With DFT (r2SCAN), we obtain for tetragonal TiZrSb in P4/nmm, no. 129 an electrons per atom (filled shells, Sb 5p) of 3.7 and a band centre from the Fermi level (filled shells, Sb 5p) of -4.01 eV.
With DFT (r2SCAN), we obtain for monoclinic AlAuSr₂ in P2₁/m, no. 11 a field gradient Vzz (Al) of 1.08 ×10²¹ V/m², a field gradient's asymmetry (Al) of 0.13, a quadrupole coupling size (Al) of 3.84 MHz and a highest NQR line (Al) of 1.15 MHz.
With r2SCAN+rVV10, we obtain for monoclinic ZrPu₂Rb₃Se₆ in C2/m, no. 12 a net magnetic moment of 0.92 μB/atom.
Calculations on pyrochlore In₂Pt₂O₇ with r2SCAN with spin–orbit coupling yield a valence spin splitting of 0.00 meV, a valence spin splitting coefficient α of 0.00 eV Å, a conduction spin splitting of 0.00 meV and a conduction spin splitting coefficient α of 0.00 eV Å.
Calculations on tetragonal Al₁₀Cr₂Ca in P4/nmm, no. 129 with DFT (r2SCAN) yield a bulk modulus of 84 GPa.
Calculations on CsTeSe3 in P21/c with r2SCAN+rVV10 yield an electron mass (along b) of 0.29 m_e, an electron mass (at 10° from the normal to the ab plane) of 0.57 m_e and an electron mass (at 10° from a) of 1.8 m_e.
Calculations on monoclinic CuBaBr₅ in C2/c, no. 15 with hybrid DFT (HSE06) yield a computed band gap of 0.63 eV.
With DFT (r2SCAN), we obtain for rhombohedral AuPd₆Ba₂B in R-3m, no. 166 an interband ε2 (0.5 eV) of 29, an interband ε2 (0.75 eV) of 38, an interband ε2 (1 eV) of 28, an interband ε2 (1.25 eV) of 27, an interband ε2 (1.5 eV) of 20 and an interband ε2 (2 eV) of 21.
With DFT (r2SCAN), we obtain for TbNiIn in P-62m a reflectance (450 nm) of 51 %, a reflectance (550 nm) of 56 %, a reflectance (633 nm) of 52 % and a reflectance (650 nm) of 52 %.
Calculations on orthorhombic Y₄AsTe₃ in Cmmm, no. 65 with r2SCAN+rVV10 yield a states at Fermi level with spin-orbit coupling of 0.42 per eV per atom.
With r2SCAN+rVV10, we obtain for trigonal Ga₂Mg₂Se₄S in P-3m1, no. 164 a nearest neighbours (Ga–Se) of 2.30 Å, a nearest neighbours (Mg–Se) of 2.63 Å and a nearest neighbours (Mg–S) of 2.67 Å.
Calculations on orthorhombic NpScCsS₅ in Cmcm, no. 63 with r2SCAN+rVV10 yield a field gradient Vzz (Cs) of 5.97 ×10²¹ V/m², a field gradient's asymmetry (Cs) of 0.11, a quadrupole coupling size (Cs) of 0.495 MHz, a highest NQR line (Cs) of 0.106 MHz, a field gradient Vzz (Sc) of -1.36 ×10²¹ V/m² and a field gradient's asymmetry (Sc) of 0.70.
With DFT (r2SCAN), we obtain for tetragonal Rh₉MnTa₂ in P4/mmm, no. 123 a site moments (Mn) of 3.82 μB.
Calculations on orthorhombic AlNi₅ in Cmmm, no. 65 with DFT (r2SCAN) yield an electrons per atom (filled shells, Ni 3d) of 8.8, a band centre from the Fermi level (filled shells, Ni 3d) of -2.14 eV, an electrons per atom (filled shells, Al 3p) of 2.5 and a band centre from the Fermi level (filled shells, Al 3p) of -4.38 eV.
Calculations on Au2NiAl in P4mm with DFT (r2SCAN) yield a mean Bader basin volume (Au) of 19.4 Å³, a mean Bader basin volume (Ni) of 14.5 Å³ and a mean Bader basin volume (Al) of 5.7 Å³.
With DFT (r2SCAN), we obtain for hexagonal RhNiLa in P-6m2, no. 187 a volume of 20.2 Å³/atom.
Calculations on CaPd4InSn2 in R-3m with DFT (r2SCAN) yield a resistivity times mean free path along worst axis of 16.3 ×10⁻¹⁶ Ω m².
With DFT (r2SCAN), we obtain for Ti2AuZn in P4/mmm a largest spin moment within a sphere of 0.78 μB.
With DFT (r2SCAN), we obtain for monoclinic Pt₂Ge₅ in C2/c, no. 15 a states at the Fermi level of 0.22 per eV per atom.
Calculations on cubic AlNiFeMn in F-43m, no. 216 with DFT (r2SCAN) yield a plasma frequency of 2.67 eV, a rms Fermi velocity of 2.61 ×10⁵ m/s, a resistivity times mean free path of 20.1 ×10⁻¹⁶ Ω m² and a spin polarisation of current of 30 %.
With DFT (r2SCAN), we obtain for ilmenite sodium antimonate in R-3, no. 148 a mean Bader basin volume (Na) of 8.4 Å³, a mean Bader basin volume (Sb) of 9.2 Å³ and a mean Bader basin volume (O) of 15.7 Å³.
Calculations on beta1-Mg₃Nd with DFT (r2SCAN) yield a wavelength (dip in reflectance) of 420 nm and a reflectance (dip in reflectance) of 45 %.
With DFT (r2SCAN), we obtain for Mg2Pd8Ag in C2/m a permittivity at 633 nm (ε1) of -8.4 and a permittivity at 633 nm (ε2) of 19.
Calculations on CuSeO4 in P-1 with r2SCAN+U yield an electrons per atom (filled shells, Cu 3d) of 9.2, a band centre from the valence band top (filled shells, Cu 3d) of -3.22 eV, an electrons per atom (filled shells, Se 4p) of 1.4, a band centre from the valence band top (filled shells, Se 4p) of -5.82 eV, an electrons per atom (filled shells, O 2p) of 4.9 and a band centre from the valence band top (filled shells, O 2p) of -2.74 eV.